{"compound": "CH2CHCCH2* dissociation to CH2CCHCH* + H* at the (10-15) surface of ruthenium", "method": "RPBE//rev-vdW-DF2", "activation barrier from the adsorbed reactant [eV]": 0.55}
{"compound": "acetylacetonate detachment step on Al–Ir-terminated IrAl(110) (Al(N(CH3)2)2(acac)* → Al(N(CH3)2)2* + acac*)", "system": "acac: acetylacetonate", "method": "RPBE//rev-vdW-DF2", "remark": "the saddle has no imaginary mode on a rigid slab; the barrier may be too low, as DFT didn't follow the whole path; the reactant is unbound in this method, so this means little", "activation barrier from the adsorbed reactant [eV]": 0.38}
{"compound": "reaction TiCp(NH)* → Ti(Cp)* + NH* on N/Ti-terminated TiN(100)", "method": "r²SCAN+rVV10//rev-vdW-DF2", "remark": "the same calculation in rev-vdW-DF2 missed its lab check; the saddle has no imaginary mode on a rigid slab", "activation barrier from the adsorbed reactant [eV]": 2.50}
{"compound": "C2H5* dissociation to C2H4* + H* at the (110) surface of molybdenum", "method": "RPBE//rev-vdW-DF2", "activation barrier from the adsorbed reactant [eV]": 0.35}
{"compound": "the reaction IrCp(CO)2* → IrCp(CO)* + CO* on Ir(111)", "method": "rev-vdW-DF2", "remark": "this method missed its lab check", "activation barrier from the adsorbed reactant [eV]": 0.32, "energy of the transition state relative to the gas-phase reactant [eV]": -3.23}
{"compound": "reaction Mo((CH3)3CNH)(NH3)* → Mo((CH3)3CNH)(NH2)* + H* on Mo/N-terminated β-Mo2N(001)", "method": "r²SCAN+rVV10//rev-vdW-DF2", "remark": "the same calculation in rev-vdW-DF2 missed its lab check; the program warned about an electronic state", "activation barrier from the adsorbed reactant [eV]": 0.59}
{"compound": "Cl atom transfer from adsorbed SiCl3N(CH3)2 to the Si-terminated NbSi2(10-12) surface, leaving SiCl2N(CH3)2*", "method": "rev-vdW-DF2", "remark": "this method missed its lab check", "activation barrier from the adsorbed reactant [eV]": 0.49, "energy of the transition state relative to the gas-phase reactant [eV]": -0.22}
{"compound": "Al–N(CH3)3 bond cleavage in Al(N(CH3)3)* to give Al* + N(CH3)3* on the Al-terminated (110) surface of Al3Ta", "method": "rev-vdW-DF2", "remark": "this method missed its lab check", "activation barrier from the adsorbed reactant [eV]": 0.22}
{"compound": "reaction Zn(iPr-amd)* → Zn* + iPr-amd* on Co(0001)", "system": "iPr-amd: N,N'-diisopropylacetamidinate", "method": "r²SCAN+rVV10//rev-vdW-DF2", "remark": "the same calculation in rev-vdW-DF2 missed its lab check; its magnetic state may differ from rev-vdW-DF2's", "activation barrier from the adsorbed reactant [eV]": 0.54}
{"compound": "breakdown of CCHNC already adsorbed on nickel (111) into CHC* and CN*", "method": "r²SCAN+rVV10//rev-vdW-DF2", "remark": "the same calculation in rev-vdW-DF2 missed its lab check", "activation barrier from the adsorbed reactant [eV]": 0.94}
{"compound": "loss of one F atom from adsorbed SiFN(CH3)2 to the surface, forming SiN(CH3)2* and F*, on Si-terminated TiSi2 (C54) (111)", "method": "RPBE//rev-vdW-DF2", "activation barrier from the adsorbed reactant [eV]": 0.65}
{"compound": "reaction W((CH3)3CN)(N(CH3)2)2* → W(N(CH3)2)2* + (CH3)3CN* on Si-terminated tetragonal WSi2(112)", "method": "optB88-vdW//rev-vdW-DF2", "remark": "the same calculation in rev-vdW-DF2 missed its lab check", "activation barrier from the adsorbed reactant [eV]": 1.18}
{"compound": "surface reaction Ti(C2H5)I3(a) → TiI3(a) + C2H5(a) over Al-terminated TiAl(110) (γ phase)", "method": "RPBE//rev-vdW-DF2", "remark": "may include the slab's own magnetism", "activation barrier from the adsorbed reactant [eV]": 0.36}
{"compound": "surface reaction SiIN(C(CH3)(NCH(CH3)2))(CH(CH3)2)(ads) → SiN(C(CH3)(NCH(CH3)2))(CH(CH3)2)(ads) + I(ads) on CoSi(100) with Co/Si termination", "method": "RPBE//rev-vdW-DF2", "remark": "the top lies below the separated reactants or products", "activation barrier from the adsorbed reactant [eV]": -0.01}
{"compound": "the reaction Ta(NH)Cl2* → Ta(NH)Cl* + Cl* on N-terminated ε-TaN(10-11)", "method": "rev-vdW-DF2", "remark": "this method missed its lab check; the barrier may be far too high, as the path may not begin at the reactant's lowest pose", "activation barrier from the adsorbed reactant [eV]": 0.62}
{"compound": "the reaction PO* → O* + P* on Rh(111)", "method": "optB88-vdW//rev-vdW-DF2", "remark": "the same calculation in rev-vdW-DF2 missed its lab check", "activation barrier from the adsorbed reactant [eV]": 1.34}
{"compound": "bond scission in CH2CCH* to give CH2C* and CH* on NiSi(010) with a mixed Ni–Si termination (axis convention b < a < c)", "method": "RPBE//rev-vdW-DF2", "activation barrier from the adsorbed reactant [eV]": 1.66}
{"compound": "the reaction CpH* → (Cp)* + H* on Al-terminated Al3Ti(110)", "method": "r²SCAN+rVV10//rev-vdW-DF2", "remark": "the same calculation in rev-vdW-DF2 missed its lab check", "activation barrier from the adsorbed reactant [eV]": 0.71, "energy of the transition state relative to the gas-phase reactant [eV]": -0.14}
{"compound": "dissociation of adsorbed CoH(PF3)2 into adsorbed Co(PF3)2 and H on the Al/Co-terminated CoAl(110) surface", "method": "rev-vdW-DF2", "remark": "this method missed its lab check; the saddle has no imaginary mode on a rigid slab", "activation barrier from the adsorbed reactant [eV]": 0.21}
{"compound": "Cl atom transfer from adsorbed SiCl3CH3 to the Si-terminated CoSi2(111) surface, leaving SiCl2CH3*", "method": "RPBE//rev-vdW-DF2", "remark": "the reactant is unbound in this method, so this means little", "activation barrier from the adsorbed reactant [eV]": 1.40}
{"compound": "HfN(100) surface step CH3N(a) → CH3(a) + N(a) (Hf/N-terminated face)", "method": "optB88-vdW//rev-vdW-DF2", "remark": "the same calculation in rev-vdW-DF2 missed its lab check; the program warned about an electronic state", "activation barrier from the adsorbed reactant [eV]": 2.04}
{"compound": "the reaction CH2C(CH2)N* → CH2CN* + CH2* on Si-terminated NiSi2(111)", "method": "r²SCAN+rVV10//rev-vdW-DF2", "remark": "the same calculation in rev-vdW-DF2 missed its lab check", "activation barrier from the adsorbed reactant [eV]": 1.87}
{"compound": "reaction CH3* → CH2* + H* on Al-terminated θ-CuAl2(001) precovered with 8.2 CH3 per nm²", "system": "surface cell area 1.46 nm²", "method": "r²SCAN+rVV10//rev-vdW-DF2", "remark": "the same calculation in rev-vdW-DF2 missed its lab check on clean surfaces' barriers; the surface itself rearranges; the layer rearranges into a higher form than its reference, and a lower one may exist", "activation barrier from the adsorbed reactant [eV]": 1.83, "reverse activation barrier from the separately adsorbed products [eV]": 1.59, "energy of the transition state less that on the clean surface, both relative to the gas [eV]": 1.35}
{"compound": "H scission step AlH2(N(CH3)2)* → AlH(N(CH3)2)* + H* on the Al/Sc termination of Al3Sc(111)", "method": "rev-vdW-DF2", "remark": "this method missed its lab check", "activation barrier from the adsorbed reactant [eV]": 0.34, "energy of the transition state relative to the gas-phase reactant [eV]": -1.70}